Calculated properties

According to HSE06+D3, rhodium aluminum bromide (RhAlBr₆) in No. 5 has a min. optical phonon freq. at Γ (imag. as negative) of 73.79 cm⁻¹.